the reaction RuO(cymene)* → Ru(cymene)* + O* on Ru(10-15), cymene: p-cymene by rev-vdW-DF2 (remark: the barrier may be far too high, as the path may not begin at the reactant's lowest pose) -> breaking Ru-O bond distance at the TS 2.33 Å, magnitude of the TS imaginary frequency with the slab atoms held fixed 127 cm^-1, net QTAIM charge on the adsorbate in the transition state -0.89 e, zero-point vibrational energy correction to the forward reaction barrier 0.02 eV